LDA predicts that InAsO2 (space group R-3m) (on the lattice of InScO2) has a N(E) within ~0.2 eV of EF of 0.177 states/eV per atom and a mean Fermi velocity ⟨vF⟩ of 9.257 10⁵ m/s.
rVV10 predicts that Al3CuMg3Si2 (space group P-62m) has a N(E) within ~0.2 eV of EF of 0.303 states/eV per atom.
r2SCAN gives NiCuAl (space group Imma) (on the lattice of TiCuAl) a N(E) within ~0.2 eV of EF of 0.506 states/eV per atom.
r2SCAN+SOC gives Al2Cu4Y (space group I4/mmm) a N(E) within ~0.2 eV of EF of 0.364 states/eV per atom.
rev-vdW-DF2 predicts that AlAuTa2 (space group Cmm2) has a N(E) within ~0.2 eV of EF of 0.516 states/eV per atom and a mean Fermi velocity ⟨vF⟩ of 3.959 10⁵ m/s.
r2SCAN+SOC predicts that TiAl3-type Pd3Ta has a N(E) within ~0.2 eV of EF of 0.337 states/eV per atom and a mean Fermi velocity ⟨vF⟩ of 5.524 10⁵ m/s.
r2SCAN predicts that GeLaOPd (space group P4/nmm) has a N(E) within ~0.2 eV of EF of 0.272 states/eV per atom.
HSE06 predicts that Ag2BaGa3 (space group P6/mmm) (on the lattice of BaAg2Sn3) has a N(E) within ~0.2 eV of EF of 0.426 states/eV per atom.
LDA predicts that B2 CuPd (-1.5% biaxial strain in the (111) plane) has a N(E) within ~0.2 eV of EF of 0.930 states/eV per atom, a mean Fermi velocity ⟨vF⟩ of 3.233 10⁵ m/s, an elastic strain energy of 6.948 meV atom⁻¹ and a mean in-plane stress σ∥ (positive = tensile) of -5.915 GPa.
HSEsol gives SiTiV (space group P4/nmm) (+2% uniaxial strain along [100], other dimensions held) a N(E) within ~0.2 eV of EF of 0.418 states/eV per atom, an elastic strain energy of 3.228 meV atom⁻¹ and a uniaxial normal stress (compression negative) of 3.674 GPa.
PBEsol predicts that TiNb2N (space group P4/nmm) has a N(E) within ~0.2 eV of EF of 0.732 states/eV per atom.
HISS predicts that Si2TaTi (space group P2/m) (on the lattice of TiTaAl2) has a N(E) within ~0.2 eV of EF of 0.616 states/eV per atom and a mean Fermi velocity ⟨vF⟩ of 5.273 10⁵ m/s.